Task: estimate the TASK result for extra C atom at an interstitial site near the amorphous HfO₂/amorphous InGaZn₄O₇ interface (1.1 Å into the amorphous InGaZn4O7 from interface 2, bonded to 3 O at charge +4, bonded to 1 In + 2 O at charge 0) (remark: one site in one model; one charge is only metastable; not converged with the cell's size; an unsure charge correction; its depth differs with its charge; the same calculation in HSE06 missed its lab check).
Answer: thermodynamic transition level ε(+4/+3) relative to the valence band maximum of amorphous InGaZn₄O₇ 3.72 eV